| Crystal | Case | Method | Remark | Result |
|---|---|---|---|---|
| Mo((CH3)3CNH2)((CH3)3CN)(NH2) adsorbed on Mo/N-terminated β-Mo2N(001) | - | RPBE//rev-vdW-DF2 | the same calculation in rev-vdW-DF2 missed its lab check | formation energy relative to Mo(s), CH<sub>4</sub>(g), NH<sub>3</sub>(g) and H<sub>2</sub>(g) 6.56 eV |
| adsorbed cyclo-C(O)CCHCHCCHCHCH<sub>2</sub> on the (211) surface of rhodium | - | rev-vdW-DF2 | this method missed its lab check | formation energy w.r.t. H<sub>2</sub>O(g) + CH<sub>4</sub>(g) + H<sub>2</sub>(g) 8.14 eV |
| SiHOC(CH<sub>3</sub>)(CHC(CH<sub>3</sub>)(O)) on the (10-11) surface of ruthenium | - | optB88-vdW//rev-vdW-DF2 | the same calculation in rev-vdW-DF2 missed its lab check; some starts fell apart, so it may be short-lived | E<sub>f</sub> (vs. CH<sub>4</sub>(g), H<sub>2</sub>O(g), SiH<sub>4</sub>(g), H<sub>2</sub>(g)) 1.58 eV |
| SiCl on MnP-type RhSi(011), Si-terminated, in the b < a < c axis setting | - | r2SCAN+rVV10//rev-vdW-DF2 | the same calculation in rev-vdW-DF2 missed its lab check | formation energy w.r.t. SiH<sub>4</sub>(g) + HCl(g) + H<sub>2</sub>(g) -1.57 eV |
| model 2 of the a-SiO<sub>2</sub>/a-InGaZnO<sub>4</sub> interface with a nearby oxygen vacancy | a-SiO<sub>2</sub> side, 3.0 Å from interface 2, site with 2 Si nearest neighbors, Fermi level at the valence band maximum of a-InGaZnO<sub>4</sub>, O<sub>2</sub> molecule reference | HSE06 hybrid DFT | one site in one model; a nearby site is lower; a lower state of another sort isn't counted; not checked against measurements | E<sub>f</sub> (q = 0) 5.24 eV |
| tailed-C7 adsorbed on Ir(211) | tailed-C7: a ring of six bare carbon atoms with a seventh on it | optB88-vdW//rev-vdW-DF2 | the same calculation in rev-vdW-DF2 missed its lab check | E<sub>form</sub> using CH<sub>4</sub> gas and H<sub>2</sub> gas as references 11.76 eV |
| CHCCHCC adsorbed on Mo(110) | - | optB88-vdW//rev-vdW-DF2 | the same calculation in rev-vdW-DF2 missed its lab check | E<sub>form</sub> using CH<sub>4</sub> gas and H<sub>2</sub> gas as references 4.24 eV |
| atomic C adsorbate on the Si termination of CoSi<sub>2</sub>(111) after preadsorption of CO to a surface density of 3.6 per nm² | simulation cell of 1.12 nm² in the surface plane | r2SCAN+rVV10//rev-vdW-DF2 | the same calculation in rev-vdW-DF2 missed its lab check on clean surfaces | E<sub>form</sub> using CH<sub>4</sub> gas and H<sub>2</sub> gas as references 3.87 eV |
| Ta(CH3C(CH2)(CH3)N)(N(CH3)2)3 adsorbed on N-terminated ε-TaN(10-11) | - | optB88-vdW//rev-vdW-DF2 | the same calculation in rev-vdW-DF2 missed its lab check | formation energy relative to Ta(s), CH<sub>4</sub>(g), NH<sub>3</sub>(g) and H<sub>2</sub>(g) 3.26 eV |
| interstitial F in amorphous In-Ga-Zn-O with an In:Ga:Zn atomic ratio of 2:1:3 | site occupied as fluoride at defect charge -1, F shared by two Zn cations 2.00 and 2.23 Å away, electron chemical potential at the CBM, ½F<sub>2</sub> reference state | DD-PBE0 | a learned potential made the glass; not checked against measurements; one site in one model | E<sub>f</sub> (q = -1) -3.30 eV |
| SiHCl adsorbed on the Si-terminated NiSi<sub>2</sub>(111) surface | - | rev-vdW-DF2 | this method missed its lab check | formation energy w.r.t. SiH<sub>4</sub>(g) + HCl(g) + H<sub>2</sub>(g) -1.17 eV |
| tmm adsorbed on Si-terminated tetragonal MoSi2(112) | tmm: trimethylenemethane | RPBE//rev-vdW-DF2 | the same calculation in rev-vdW-DF2 missed its lab check | E<sub>form</sub> using CH<sub>4</sub> gas and H<sub>2</sub> gas as references 3.95 eV |
| Al(C2H5) adsorbed on Al/Co-terminated CoAl(110) | - | RPBE//rev-vdW-DF2 | the same calculation in rev-vdW-DF2 missed its lab check | E<sub>form</sub> (ref. Al(s), CH<sub>4</sub>(g), H<sub>2</sub>(g)) 0.31 eV |
| interstitial O in amorphous In-Ga-Zn-O with an In:Ga:Zn atomic ratio of 1:4:1 | at a site where it rests at charge 0 as a peroxide ion, with O bonded to Ga at 1.85 Å, and O bonded to Ga at 1.87 Å, Ga at 2.26 Å, Fermi level at the conduction band minimum, against ½O2 | HISS | a learned potential made the glass; not checked against measurements, and a related check on crystals missed; a single hole may be bound too weakly; one site in one model; includes a lasting rearrangement of the glass; a lower form of another sort isn't counted | E<sub>f</sub> (q = -1) -0.21 eV |
| F_i in amorphous InGaZnO<sub>4</sub> | site occupied as fluoride at defect charge -1, F shared by two In cations 2.12 and 2.12 Å away, electron chemical potential at the CBM, ½F<sub>2</sub> reference state | DD-PBE0 | a learned potential made the glass; not checked against measurements; one site in one model | E<sub>f</sub> (q = -1) -3.97 eV |
| SiBr<sub>2</sub>I adsorbed on the Si-terminated Mo<sub>5</sub>Si<sub>3</sub>(110) surface | - | RPBE//rev-vdW-DF2 | the same calculation in rev-vdW-DF2 missed its lab check | E<sub>f</sub> (vs. HBr(g), SiH<sub>4</sub>(g), HI(g), H<sub>2</sub>(g)) -1.92 eV |
| interstitial Cl in amorphous Ga2O3 | mean over sites, Fermi level at the conduction band minimum, against ½Cl2 | HSE06 hybrid DFT | a learned potential made the glass; not checked against measurements | E<sub>f</sub> (q = -1) -1.15 eV |
| F at an interstitial site in amorphous Ga-Zn oxide (Ga:Zn = 2:1 at. ratio) | site occupied as fluoride at defect charge -1, F lying 1.99 Å from one Ga and 2.07 and 2.40 Å from two Zn cations, electron chemical potential at the CBM, ½F<sub>2</sub> reference state | HSE06 (relaxed in HSE06) | a learned potential made the glass; not checked against measurements; one site in one model | E<sub>f</sub> (q = -1) -3.59 eV |
| Cl on O's site in amorphous In-Zn oxide (In:Zn = 1:2) | at an O site originally bonded to Zn at 1.87 Å, Zn at 1.89 Å, In at 2.13 Å, Fermi level at the conduction band minimum, against ½Cl2 and ½O2 | HSE06 (relaxed in HSE06) | a learned potential made the glass; not checked against measurements; one site in one model | E<sub>f</sub> (q = +1) 0.70 eV |
| N<sub>2</sub> interstitial in amorphous In-Ga oxide with a cation ratio of In:Ga = 3:1 | void-adjacent site where it sits as molecular N<sub>2</sub> in charge state 0, neither N bonded to a metal, E<sub>F</sub> at the CBM, relative to N<sub>2</sub> gas | HISS | a learned potential made the glass; not checked against measurements; without dispersion; one site in one model | E<sub>f</sub> (q = 0) 1.45 eV |
| O at an interstitial site in amorphous In-Ga oxide (In:Ga = 1:5 at. ratio) | site that forms a peroxide in charge state 0, with O–Ga bond lengths of 1.91 and 2.07 Å for one O and 1.98 and 2.29 Å for the other, E<sub>F</sub> at the CBM, referenced to ½O<sub>2</sub> | HISS | a learned potential made the glass; not checked against measurements, and a related check on crystals missed; a single hole may be bound too weakly; one site in one model | E<sub>f</sub> (q = -1) -0.12 eV |
| interstitial H near the Si<sub>0.5</sub>Ge<sub>0.5</sub>/Si(001) heterointerface, Si<sub>0.5</sub>Ge<sub>0.5</sub> coherent with the Si substrate | 4.2 Å into the Si0.5Ge0.5 from interface 1, bonded to 2 Si at charge +1, bonded to 1 Si at charge -1, Fermi level at the VBM of Si0.5Ge0.5, against H2 molecules | r2SCAN meta-GGA | one site in one model; not checked against measurements | E<sub>f</sub> (q = +1) 1.50 eV; E<sub>f</sub> (q = 0) 1.68 eV; E<sub>f</sub> (q = -1) 1.61 eV |
| NHN(ads) on HfN(100) with Hf/N termination | - | r2SCAN+rVV10//rev-vdW-DF2 | the same calculation in rev-vdW-DF2 missed its lab check; the program warned about an electronic state | E<sub>form</sub> using NH<sub>3</sub> gas and H<sub>2</sub> gas as references 0.83 eV |
| SiH<sub>2</sub>Cl(ads) on NiSi(111) with Ni/Si termination | - | rev-vdW-DF2 | this method missed its lab check | formation energy w.r.t. SiH<sub>4</sub>(g) + HCl(g) + H<sub>2</sub>(g) -1.77 eV |
| an O vacancy near the interface of Al2O3 on Al0.25Ga0.75N(0001) | 1.7 Å into the amorphous Al2O3 from interface 2, the N face, (000-1), of Al0.25Ga0.75N against Al2O3, at a site bonded to 3 Al, Fermi level at the VBM of Al0.25Ga0.75N, against O2 molecules | r2SCAN meta-GGA | one site in one model; the defect moves or rebonds away from this site; not checked against measurements | E<sub>f</sub> (q = 0) 6.47 eV |
| nitrogen incorporated in place of oxygen in an amorphous Ga-Zn-O network (Ga-to-Zn ratio of 1 to 1) | Fermi level at the conduction band edge, reference states ½N<sub>2</sub> and ½O<sub>2</sub>, oxygen site with original nearest neighbors Ga (1.89 Å) and Zn (1.94, 1.97, 2.05 Å) | r2SCAN meta-GGA | a learned potential made the glass; not checked against measurements, and a related check on crystals missed; a single hole may be bound too weakly; one site in one model | E<sub>f</sub> (q = 0) 4.53 eV |
| Al(CH3CH(CH2)CH3) adsorbed on Al/Sc-terminated Al3Sc(111) | - | rev-vdW-DF2 | this method missed its lab check | E<sub>form</sub> (ref. Al(s), CH<sub>4</sub>(g), H<sub>2</sub>(g)) 1.82 eV |
| CH2CH(CH)O adsorbed on Pt(111) | - | RPBE//rev-vdW-DF2 | the same calculation in rev-vdW-DF2 missed its lab check; some starts fell apart, so it may be short-lived | formation energy w.r.t. CH<sub>4</sub>(g) + H<sub>2</sub>O(g) + H<sub>2</sub>(g) 5.58 eV |
| adsorbed CF<sub>3</sub>C(O)CC(O)CFO on Cu(111) | - | rev-vdW-DF2 | this method missed its lab check | E<sub>f</sub> (vs. H<sub>2</sub>O(g), CH<sub>4</sub>(g), HF(g), H<sub>2</sub>(g)) 9.98 eV |
| Cp adsorbed on Al/Ni-terminated NiAl(110) precovered with 2.1 I per nm² | 0.94 nm² cell | RPBE//rev-vdW-DF2 | the same calculation in rev-vdW-DF2 missed its lab check on clean surfaces | E<sub>form</sub> using CH<sub>4</sub> gas and H<sub>2</sub> gas as references 7.11 eV; change in adsorption energy relative to the clean surface (positive = weaker binding) 0.02 eV |
| interstitial H in amorphous In-Ga-Zn oxide (In:Ga:Zn = 1:2:1) | mean over 3 sites with 1 In + 1 Ga around the site, Fermi level at the conduction band minimum, against ½H2 | HSE06 hybrid DFT | a learned potential made the glass; not checked against measurements | ΔE<sub>f</sub> for q = -1, considering only hydridic H for q = -1 0.70 eV |
| CHC adsorbed on the Si-terminated TaSi<sub>2</sub>(10-12) surface | - | optB88-vdW//rev-vdW-DF2 | the same calculation in rev-vdW-DF2 missed its lab check | E<sub>form</sub> using CH<sub>4</sub> gas and H<sub>2</sub> gas as references 2.11 eV |